First-principles data

[PET-OMat-S (machine-learned potential)] hexagonal YRu2Hg3 (P6/mmm, hexagonal), cell parameters taken from YRu2Zn3: elastic constant C44 = 115.3 GPa, Poisson's ratio (Hill average) = 0.371, longitudinal speed of sound in a polycrystal = 5.378 km/s, transverse speed of sound in a polycrystal = 2.432 km/s, elastic Debye temperature = 318.3 K